cadmium arsenide (CdAs2) (I4122), platinum at the arsenic position, 1 out of 16 by MACE-MPA-0+D3(BJ) (machine-learned potential) -> substitution energy 0.87 eV
ScRuPtSn (I-4m2), Sb substituting for Sn, 1 in 8 by DFT (r2SCAN) -> substitution energy 0.28 eV
Cd4Zn2STe5 (P1), magnesium at the zinc position (site 1 of 2), 1 out of 6 by DFT (PBEsol) -> substitution energy -0.86 eV
YCo2Ga2 intermetallic (Cmme), zirconium at the yttrium position, 1 out of 6 by MS-B86bl (remark: doubtful: it includes the strain energy of another functional's geometry) -> substitution energy 0.55 eV
wurtzite CdTe (P63mc), V substituting for Cd, 1 in 18 by r²SCAN+rVV10 (remark: doubtful: it includes the strain energy of another functional's geometry) -> substitution energy 1.09 eV
In3Al3N2As4 (P3m1), germanium at the arsenic position (site 3 of 4), 1 out of 12 by DFT (PBEsol) -> substitution energy 1.69 eV
scandium zinc oxide (Sc2ZnO4) (R3m), nitrogen at the oxygen position (site 2 of 4), 1 out of 16 by DFT (PBEsol) -> substitution energy 5.46 eV
sodium silver bismuth bromide (NaAg2BiBr6) (R3), calcium at the sodium position, 1 out of 4 by r²SCAN+D3(BJ)-ATM -> substitution energy -0.50 eV